Calculated properties

cubic GaNiPtRh (space group F-43m) by PET-OMat-S (machine-learned potential) -> formation energy -0.36 eV per atom
Ti5Co4Al (space group P4/mmm), (110) surface, 6.1 Å film by MACE-MPA-0 (machine-learned potential) -> surface energy 1.81 J/m²
Au2Cu (space group Pnma) by HSE06 (remark: doubtful: it includes the strain energy of another functional's geometry) -> formation energy -0.05 eV per atom
(100)-oriented monoclinic MnLi2TeO6 surface (space group C2), film thickness 9.5 Å by HSE06 -> mean distance to the nearest neighbour 1.863 Å, distance between the film's outermost nuclei 9.390 Å, shortest distance between two atoms 1.636 Å
cubic Ru2GeSi (space group Fm-3m) by r2SCAN+SOC -> density of states within about 0.2 eV of the Fermi level 0.166 states/eV per atom, mean Fermi velocity 8.871 10⁵ m/s
(110)-oriented tetragonal CuPd4 surface (space group I4/mmm), film thickness 5.8 Å by r2SCAN+D3(BJ) -> surface energy 2.22 J/m²
Ir2PdSn4 (space group R-3m), (10-11) surface, 7.2 Å film by r2SCAN+D3(BJ)-ATM -> density of states within about 0.2 eV of the Fermi level 0.491 states/eV per atom
rhombohedral Cu2NiCo (space group R-3m) by PBEsol -> bulk modulus 200 GPa
rhombohedral Ge4P7N (space group R3) by WC (remark: doubtful: it includes the strain energy of another functional's geometry) -> energy of mixing from GeN2 and GeP2 in the Pa-3 structure 73.92 meV/atom
Sc5In2Al (space group I4/mmm), neutral In vacancy, 32-atom cell by r2SCAN+SOC -> density of states within about 0.4 eV of the Fermi level 1.144 states/eV per atom
tetragonal Ga4Pt3RuY2 (space group P-4m2) by PBEsol -> lattice constant a 4.222 Å, lattice constant c 10.08 Å
orthorhombic Cu2La2O5 (space group Pbam) by HSE03 -> density of states within about 0.4 eV of the Fermi level 0.198 states/eV per atom